| crystal | symmetry | functional | formation energy [eV/atom] |
|---|---|---|---|
| PdRuF7 | P-1 | r2SCAN+rVV10 | -1.7 |
| NiMnI4 | Imma | r2SCAN+U | -0.6 |